First-principles data

Sn2Si2CGe3 in Amm2 by SCAN (remark: doubtful: it includes the strain energy of another functional's geometry) -> formation energy from the elements 0.40 eV per atom
Ag4ScY in Cmmm, orthorhombic by r2SCAN -> formation energy from the elements -0.30 eV per atom
ScAs3S6 in R3m, rhombohedral by r2SCAN+D3(BJ) -> formation energy from the elements -0.66 eV per atom
AlIrZr in P6_3/mmc, hexagonal by SCAN+rVV10 -> formation energy from the elements -0.87 eV per atom
AuCuY2 in Fm-3m, cubic by PBEsol -> formation energy from the elements -0.55 eV per atom
Si2GeSn in Pmm2, orthorhombic by rev-vdW-DF2 -> formation energy from the elements 0.11 eV per atom
InAl4SbAs4 in Imm2 by r2SCAN+SOC -> formation energy from the elements -0.49 eV per atom
Ba2ICl3 in Cm, monoclinic by r2SCAN+rVV10 -> formation energy from the elements -2.79 eV per atom
Ni2NbSi2 in I4/mmm, tetragonal by PBEsol -> formation energy from the elements -0.66 eV per atom
CdLiNaI4 in P2/m, monoclinic by r2SCAN+D3(BJ)-ATM -> formation energy from the elements -1.33 eV per atom
Zn5Ge in C2/m by HSE06 -> formation energy from the elements 0.10 eV per atom
Ni2Mo in P6/mmm, hexagonal by r2SCAN -> formation energy from the elements -0.02 eV per atom
TiZr2GeO8 in Imm2, orthorhombic by PBEsol -> formation energy from the elements -2.93 eV per atom
Ir3Sc4 in R-3m, rhombohedral by SevenNet-l3i5 (machine-learned potential) -> formation energy from the elements -0.90 eV per atom
Cr2PbO6 in P-31m, trigonal by HSE06 -> formation energy from the elements -1.35 eV per atom
TiLi2Cl6 in R-3, rhombohedral by r2SCAN+D3(BJ) -> formation energy from the elements -1.99 eV per atom
NiMo3Ta2 in R-3m, rhombohedral by PBEsol -> formation energy from the elements -0.01 eV per atom
TiRuNiAl in P4mm by AM05 -> formation energy from the elements -0.65 eV per atom
Cs2SiCl5Br in I4mm by PBEsol -> formation energy from the elements -1.61 eV per atom
AgScSe2 in P-3m1, trigonal by HSE06 (remark: doubtful: it includes the strain energy of another functional's geometry) -> formation energy from the elements -1.30 eV per atom
RuMoNbTi in F-43m, cubic by RPA@PBEsol (remark: doubtful: it includes the strain energy of another functional's geometry) -> formation energy from the elements -0.34 eV per atom
La2TeS in R3m, rhombohedral by r2SCAN -> formation energy from the elements -2.12 eV per atom
GaNiPtHf in P-6m2, hexagonal by LDA -> formation energy from the elements -0.84 eV per atom
Ta2NbC2 in R-3m, rhombohedral by PBEsol -> formation energy from the elements -0.68 eV per atom
Ta2CN in P-3m1 by OFR2 -> formation energy from the elements -0.72 eV per atom
Sn2OFBr in Cmme, orthorhombic by PBEsol+D3 (remark: doubtful: it includes the strain energy of another functional's geometry) -> formation energy from the elements -1.55 eV per atom
GaAuSe2 in P4_2/m, tetragonal by r2SCAN -> formation energy from the elements -0.44 eV per atom
YBiS2Se in P2/m by PET-OMAD-S+D3(BJ) (machine-learned potential) -> formation energy from the elements -1.24 eV per atom
TlZr2 in I4/mmm, tetragonal by HSE06 -> formation energy from the elements -0.16 eV per atom
TaZrP in P-62m, hexagonal by r2SCAN -> formation energy from the elements -0.98 eV per atom
AgGdTe2 in P-42_1m, tetragonal by HSE06 -> formation energy from the elements -1.10 eV per atom
CdCs2Te2 in Ibam, orthorhombic by r2SCAN+D3(BJ)-ATM (remark: doubtful: it includes the strain energy of another functional's geometry) -> formation energy from the elements -1.10 eV per atom